Computed values

## polar o-phase (Pca21) HfO2 (001) film with 4 layers of metal ions and vacuum on both sides, 2 adsorbed H2O per face in a 26 Å² cell, negative face given 1 H⁺ taken from the positive face, polar direction c
PBEsol on r2SCAN+rVV10 geometries results
remark: not checked against measurements; sensitive to the arrangement of H
vacuum level difference between the polar faces (positive minus negative): 0.52 eV

## a free-standing (011) film of 8 cation layers cut from polar orthorhombic (Pca21) ZrO2, polar axis c, with 1 × (OH⁻ added on the positive face and H⁺ added on the negative face) per 38 Å² cell
r2SCAN on r2SCAN+rVV10 geometries results
remark: not checked against measurements; sensitive to the arrangement of H
vacuum level difference between the polar faces (positive minus negative): 1.15 eV